| formula | symmetry | case | theory | remark | surface formation energy [J m⁻²] |
|---|---|---|---|---|---|
| PbTe2 | Pa-3 | (001) surface, 3.8 Å film | WC | doubtful: it includes the strain energy of another functional's geometry | 0.34 |